Formula	Space group	Case	Functional	Atomic volume [Å^3/atom]
HfPd5	Cmmm, No. 65	-	DFT-r2SCAN	15.6
Ba2SrSn2O7	I4/mmm, No. 139	at 10 GPa	rigid-ion Morse (force field)	14.1